DFT results

Within GFN1-xTB (tight binding), willemite-II silicon nitride in I$\bar{4}$3d, cubic is found to have an energy relative to the P31c structure of 68.16 meV/atom.